We ran PBEsol on F hopping between interstitial positions in α-quartz GeO₂ (P3₁21) (path: the lowest for long-range travel along one line, charge +1) (remark: a rival form or path lies close; not checked against measurements) and found that its migration volume (positive if pressure raises the barrier) is 3.0 Å3, its ∂Em/∂ε_biax in the (001) plane, tensile strain positive is 4 meV/%, its min. dE_m/dε over orientations (uniaxial stress ∥ [100], tensile ε > 0) is -10 meV/% and its highest change in migration barrier per unit tensile strain over all orientations, uniaxial stress along [100] is 25 meV/%.